Hf substituting for Si (Hf(Si)) in 4H-SiC (4H polytype, quasi-cubic (k) Si site, neutral, 1e20 defects/cm³) was studied in HSE06 (partly with r2SCAN force constants) + T-matrix and Boltzmann transport (remark: the same calculation in r2SCAN missed its lab check; from a small supercell, whose images affect the defect strongly), where its phonon thermal conductivity normal to the c-axis at 300 K equals 146 W/m·K and its c-axis lattice thermal conductivity κL at 300 K equals 126 W/m·K.

Zr on Ga's site in zinc-blende GaAs (space group F-43m) (charge +1, no free-carrier scattering, 1e20 defects/cm³) was studied in HSE06 (partly with r2SCAN force constants) + T-matrix and Boltzmann transport (remark: the same calculation in r2SCAN missed its lab check on dopants that give free carriers; the defect's scattering is probably a little low; from a small supercell, whose images affect the defect strongly), where its κph at 300 K for a 20 nm phonon-boundary scattering length equals 5.60 W/m·K, its κph at 300 K for a 100 nm phonon-boundary scattering length equals 10.7 W/m·K and its κph at 300 K for a 1000 nm phonon-boundary scattering length equals 17.8 W/m·K.

Within HSE06 (partly with r2SCAN force constants) + T-matrix and Boltzmann transport, Sn on Al's site in zinc-blende AlAs (space group F-43m) (charge +1, no free-carrier scattering, 1e20 defects/cm³) (remark: the same calculation in r2SCAN missed its lab check on dopants that give free carriers; the defect's scattering is probably a little low) is found to have a κph at 300 K for a 20 nm phonon-boundary scattering length of 7.49 W/m·K, a κph at 300 K for a 100 nm phonon-boundary scattering length of 16.0 W/m·K and a κph at 300 K for a 1000 nm phonon-boundary scattering length of 27.6 W/m·K.

S substituting for P (S(P)) in zinc blende InP (space group F-43m) (charge +1, no free-carrier scattering) was studied in HSE06 (partly with r2SCAN force constants) + T-matrix and Boltzmann transport (remark: the same calculation in r2SCAN missed its lab check on dopants that give free carriers; the defect's scattering is probably a little low), where its phonon thermal conductivity at 300 K and a defect density of 1 × 10¹⁷ cm⁻³ equals 71.7 W/m·K, its lattice thermal conductivity (LTC) with 1 × 10^18 defects/cm^3 at T = 300 K equals 71.3 W/m·K, its lattice thermal conductivity (LTC) with 1 × 10^19 defects/cm^3 at T = 300 K equals 67.9 W/m·K, its lattice thermal conductivity κL (300 K, 1e20 defects/cm³) equals 50.3 W/m·K and its lattice thermal conductivity (LTC) with 1 × 10^21 defects/cm^3 at T = 300 K equals 24.3 W/m·K.

Within PBEsol (partly with r2SCAN force constants) + T-matrix and Boltzmann transport, Al on Ga's site in ZnInGaO4 (space group R3m) (ordered model, neutral, 1e20 defects/cm³) (remark: the same calculation in r2SCAN missed its lab check; the real, disordered material conducts heat much less well) is found to have a phonon thermal conductivity normal to the c-axis at 300 K of 24.7 W/m·K and a c-axis lattice thermal conductivity κL at 300 K of 18.3 W/m·K.

Within HSE06 (partly with r2SCAN force constants) + T-matrix and Boltzmann transport, P substituting for O (P(O)) in wurtzite ZnO (neutral, 1 unpaired electron, 1e20 defects/cm³) (remark: the same calculation in r2SCAN missed its lab check; leaves out scattering by the defect's spin or reorientation; the change in the bonds probably reaches beyond the atoms calculated) is found to have a phonon thermal conductivity normal to the c-axis at 300 K of 28.2 W/m·K and a c-axis lattice thermal conductivity κL at 300 K of 31.7 W/m·K.

Fe substituting for Si (Fe(Si)) in β-Si3N4 (charge -2, 4 unpaired electrons, no free-carrier scattering, 1e20 defects/cm³, averaged over directions) was studied in HSE06 (partly with r2SCAN force constants) + T-matrix and Boltzmann transport (remark: the same calculation in r2SCAN missed its lab check on dopants that give free carriers; the defect's scattering is probably a little low; leaves out scattering by the defect's spin or reorientation; may not be converged in the phonon mesh; this method makes the pure crystal's conductivity far too high), where its LTC at 300 K with the defect modelled solely by changes in interatomic force constants equals 84.6 W/m·K.

Within HSE06 (partly with r2SCAN force constants) + T-matrix and Boltzmann transport, Rh substituting for In (Rh(In)) in bixbyite In2O3 (space group Ia-3) (S6-symmetric In site, neutral, 1e20 defects/cm³) (remark: the same calculation in r2SCAN missed its lab check) is found to have a κph at 300 K for a 20 nm phonon-boundary scattering length of 3.67 W/m·K, a κph at 300 K for a 100 nm phonon-boundary scattering length of 6.05 W/m·K and a κph at 300 K for a 1000 nm phonon-boundary scattering length of 10.0 W/m·K.

Zn in an interstitial position (Zn(i)) in wurtzite AlN (charge +2, no free-carrier scattering, 1e20 defects/cm³, averaged over directions) was studied in PBEsol (partly with r2SCAN force constants) + T-matrix and Boltzmann transport (remark: the same calculation in r2SCAN missed its lab check on dopants that give free carriers; the defect's scattering is probably a little low), where its lattice thermal conductivity at 300 K with defect scattering from force-constant changes only (defect mass neglected) equals 153 W/m·K.

Hf substituting for Be (Hf(Be)) in α-BeO (charge +2, no free-carrier scattering, 1e20 defects/cm³, averaged over directions) was studied in r2SCAN + T-matrix and Boltzmann transport (remark: this method missed its lab check on dopants that give free carriers; the defect's scattering is probably a little low; rough, as an atom is too loosely held to be harmonic), where its LTC at 300 K with the defect modelled solely by changes in interatomic force constants equals 146 W/m·K.

In on Mg's site in MgO (space group Fm-3m) (charge +1, no free-carrier scattering) was studied in PBEsol (partly with r2SCAN force constants) + T-matrix and Boltzmann transport (remark: the same calculation in r2SCAN missed its lab check on dopants that give free carriers; the defect's scattering is probably a little low), where its phonon thermal conductivity at 300 K and a defect density of 1 × 10¹⁷ cm⁻³ equals 54.2 W/m·K, its lattice thermal conductivity (LTC) with 1 × 10^18 defects/cm^3 at T = 300 K equals 53.9 W/m·K, its lattice thermal conductivity (LTC) with 1 × 10^19 defects/cm^3 at T = 300 K equals 51.7 W/m·K, its lattice thermal conductivity κL (300 K, 1e20 defects/cm³) equals 40.6 W/m·K and its lattice thermal conductivity (LTC) with 1 × 10^21 defects/cm^3 at T = 300 K equals 18.8 W/m·K.

Within HSE06 (partly with r2SCAN force constants) + T-matrix and Boltzmann transport, a bismuth atom occupying an aluminum lattice site in corundum (Al2O3) (neutral, averaged over directions) (remark: the same calculation in r2SCAN missed its lab check; may not be converged in the phonon mesh) is found to have a phonon thermal conductivity at 300 K and a defect density of 1 × 10¹⁷ cm⁻³ of 37.3 W/m·K, a lattice thermal conductivity (LTC) with 1 × 10^18 defects/cm^3 at T = 300 K of 36.8 W/m·K, a lattice thermal conductivity (LTC) with 1 × 10^19 defects/cm^3 at T = 300 K of 34.0 W/m·K, a lattice thermal conductivity κL (300 K, 1e20 defects/cm³) of 23.4 W/m·K and a lattice thermal conductivity (LTC) with 1 × 10^21 defects/cm^3 at T = 300 K of 8.83 W/m·K.